Calculated properties

r2SCAN, against HSE06's band edges predicts that Y_Ti in BaTi5O11 in #14 has a donor depth below Ec of 3.07 eV, an acceptor ionisation energy (EA − EV) of 1.21 eV and a depth of the defect's deepest level from the nearer band edge of 1.21 eV.

r2SCAN, against HSE06's band edges gives Li_i in Sc3Ga5O12 in #230 a donor depth below Ec of 0.70 eV and a depth of the defect's deepest level from the nearer band edge of 0.70 eV.

a hydrogen-like model (on r2SCAN's band mass) predicts that interstitial Na in Ba3Lu2O6 in I4/mmm (remark: a hydrogen-like estimate) has a donor depth below Ec of 0.03 eV and a depth of the defect's deepest level from the nearer band edge of 0.03 eV.

r2SCAN+rVV10, against HSE06's band edges gives N_i in As2Te2S in #166 (remark: relaxed again to a volume 8% larger than its try's) a donor depth below Ec of 0.66 eV, an acceptor ionisation energy (EA − EV) of 0.35 eV and a depth of the defect's deepest level from the nearer band edge of 0.35 eV.

r2SCAN+rVV10, against HSE06's band edges gives interstitial P in Sr2Bi2Se5 in P-3m1 a donor depth below Ec of 0.26 eV, an acceptor ionisation energy (EA − EV) of 1.08 eV and a depth of the defect's deepest level from the nearer band edge of 0.55 eV.

r2SCAN, against HSE06's band edges gives O_i in HgCdSeS in #160 a donor depth below Ec of 0.28 eV and a depth of the defect's deepest level from the nearer band edge of 0.28 eV.

r2SCAN+rVV10, against HSE06's band edges gives Cl_i in ordered Ga0.5Al0.5Sb in #115 a donor depth below Ec of 0.71 eV, an acceptor ionisation energy (EA − EV) of 0.39 eV and a depth of the defect's deepest level from the nearer band edge of 0.39 eV.

r2SCAN, against HSE06's band edges gives Fe_i in SrCa2O3 in #164 a donor depth below Ec of 0.74 eV, an acceptor ionisation energy (EA − EV) of 4.87 eV and a depth of the defect's deepest level from the nearer band edge of 2.20 eV.

r2SCAN+rVV10, against HSE06's band edges gives C_i in Bi4As2Se3 in #164 a donor depth below Ec of 0.07 eV, an acceptor ionisation energy (EA − EV) of 0.54 eV and a depth of the defect's deepest level from the nearer band edge of 0.24 eV.

a hydrogen-like model (on r2SCAN+rVV10's band mass) predicts that Cl_i in Hg2ZnSe3 in #9 (remark: a hydrogen-like estimate) has a donor depth below Ec of 0.00 eV and a depth of the defect's deepest level from the nearer band edge of 0.00 eV.

r2SCAN+rVV10, against HSE06's band edges predicts that Cl_i in Mg2HgTe3 in #9 has a donor depth below Ec of 1.24 eV, an acceptor ionisation energy (EA − EV) of 0.83 eV and a depth of the defect's deepest level from the nearer band edge of 0.83 eV.

r2SCAN, against HSE06's band edges gives Ni_i in zincite (ZnO) a donor depth below Ec of 0.21 eV and a depth of the defect's deepest level from the nearer band edge of 0.44 eV.

r2SCAN, against HSE06's band edges gives interstitial H in Ga4GeSb2Se in I-42m a donor depth below Ec of 0.03 eV, a depth of the defect's deepest level from the nearer band edge of 0.03 eV, an acceptor ionisation energy (EA − EV) of 0.63 eV and a defect formation energy of interstitial hydrogen in the +1 charge state for EF at the top of the valence band of 1.07 eV.

r2SCAN, against HSE06's band edges predicts that Mg_In in orthorhombic AgInS2 has a donor depth below Ec of 1.50 eV, an acceptor ionisation energy (EA − EV) of 0.10 eV and a depth of the defect's deepest level from the nearer band edge of 0.10 eV.

r2SCAN, against HSE06's band edges gives Ta_Zr in m-ZrO2 a donor depth below Ec of 0.90 eV and a depth of the defect's deepest level from the nearer band edge of 0.90 eV.

r2SCAN, against HSE06's band edges predicts that Na_i in Ga2Al4O9 in #165 has a donor depth below Ec of 0.84 eV, an acceptor ionisation energy (EA − EV) of 5.78 eV and a depth of the defect's deepest level from the nearer band edge of 0.84 eV.